- BaSr3Li3AgAs4 in No. 8: MS1 (remark: doubtful: it includes the strain energy of another functional's geometry) E_mix (ref. Ba4Li3AgAs4 and Sr4Li3AgAs4, both Imm2) 3.739 meV per atom
- Ba2Sr2Li3AgAs4 in No. 44: optB88-vdW (remark: doubtful: it includes the strain energy of another functional's geometry) E_mix (ref. Ba4Li3AgAs4 and Sr4Li3AgAs4, both Imm2) 7.874 meV per atom